formula, case, functional, remark, out-of-plane polar shift between the cation and anion sublattices at cation layer 2 [Å], out-of-plane polar shift between the cation and anion sublattices at cation layer 3 [Å], out-of-plane polar shift between the cation and anion sublattices at cation layer 4 [Å], out-of-plane polar shift between the cation and anion sublattices at cation layer 5 [Å], out-of-plane polar shift between the cation and anion sublattices at cation layer 6 [Å], out-of-plane polar shift between the cation and anion sublattices at cation layer 7 [Å]
short-circuited TiN(111)/Hf0.5Zr0.5O2(001)/TiN(111) capacitor with a polar Pca2_1 film and Ti-terminated electrodes, "8 cation planes thick, ordered alloy, rock-salt TiN strained to fit the film, abrupt single-domain model, polarization counted from cubic fluorite, with Al in place of the metal of the electrode's first plane at its top interface, polarized toward the top interface, planes counted from the interface that the polarization points away from", r²SCAN+rVV10, not checked against measurements; the film became distorted at an interface, 0.25, 0.26, 0.26, 0.26, 0.26, 0.18
"shorted Hf0.5Zr0.5O2-based FeCAP (Pca21 phase, (001) orientation) with CoSi2(001) electrodes terminated by silicon", "8 cation planes thick, ordered alloy, fluorite-type CoSi2 strained to fit the film, abrupt single-domain model, polarization counted from cubic fluorite, with 1/2 O removed and 1/2 F added for each outermost cation at its top interface, polarized away from the top interface, planes counted from the interface that the polarization points away from", r²SCAN+rVV10, not checked against measurements; the electrode is strained by up to 5.1%, 0.29, 0.30, 0.30, 0.30, 0.31, 0.29